| Compound | Symmetry | Theory | Result |
|---|---|---|---|
| Y6AuS5 | C2/m | DFT-r2SCAN | unscreened plasma energy of free electrons 2.55 eV; least unscreened plasma energy over polarisations 2.16 eV; lowest plasmon 12.57 eV; plasmonic quality −ε1/ε2 at 633 nm 0.67; sunlight absorbed by an opaque piece 44 %; daylight through a 10 nm film 46 % |
| BaMg5In2 | Immm | DFT-r2SCAN | unscreened plasma energy of free electrons 4.22 eV; least unscreened plasma energy over polarisations 4.04 eV; lowest plasmon 10.30 eV; plasmonic quality −ε1/ε2 at 633 nm 0.31; sunlight absorbed by an opaque piece 37 %; daylight through a 10 nm film 18 % |
| TiSbS4 | P2/m | r2SCAN+rVV10 | unscreened plasma energy of free electrons 2.78 eV; least unscreened plasma energy over polarisations 0.66 eV; lowest plasmon 0.88 eV; interband onset 0.85 eV; width of clear window above plasmon 0.00 eV; sunlight absorbed by an opaque piece 66 % |
| Nb2Ni2Au | P4/mbm | DFT-r2SCAN | unscreened plasma energy of free electrons 3.33 eV; least unscreened plasma energy over polarisations 2.68 eV; lowest plasmon 10.17 eV; sunlight absorbed by an opaque piece 43 %; daylight through a 10 nm film 16 %; width of hyperbolic range 0.00 eV |
| Sc6Si2SbSe3 | C2/m | DFT-r2SCAN | unscreened plasma energy of free electrons 3.14 eV; least unscreened plasma energy over polarisations 2.94 eV; lowest plasmon 17.13 eV; interband onset 0.50 eV; sunlight absorbed by an opaque piece 58 %; daylight through a 10 nm film 37 % |
| Ca6Ag2Ga | Fmmm | DFT-r2SCAN | unscreened plasma energy of free electrons 3.04 eV; least unscreened plasma energy over polarisations 2.37 eV; lowest plasmon 3.53 eV; width of clear window above plasmon 0.00 eV; plasmonic quality −ε1/ε2 at 633 nm 1.9; sunlight absorbed by an opaque piece 29 % |
| NbSiSb | P4/nmm | DFT-r2SCAN | unscreened plasma energy of free electrons 2.39 eV; least unscreened plasma energy over polarisations 2.32 eV; lowest plasmon 19.16 eV; sunlight absorbed by an opaque piece 52 %; daylight through a 10 nm film 20 %; width of hyperbolic range 0.00 eV |
| TaFeCoSn | F-43m | DFT-r2SCAN | unscreened plasma energy of free electrons 2.52 eV; lowest plasmon 19.53 eV; interband onset 0.39 eV; sunlight absorbed by an opaque piece 49 %; daylight through a 10 nm film 14 %; mean interband ε2 from 800 to 2500 nm 13 |